First-principles data

According to r2SCAN, ScTi₅N₃(001) [Imma, orthorhombic] has a vacuum work function of 3.24 eV.
At the DD-r2SCANH with spin-orbit coupling level, CuZnBeAlTe₄ [I4̄, tetragonal] shows a calculated band gap Eg of 2.50 eV.